With HSE06 with spin-orbit coupling where it matters, we obtain for CdGeN2 in Pna2_1, no. 33 (carriers: electrons) a m_e* of 0.19 m₀.
With HSE06 with spin-orbit coupling where it matters, over all directions, we obtain for TeO3 in R-3c a m_e* of 0.51 m₀.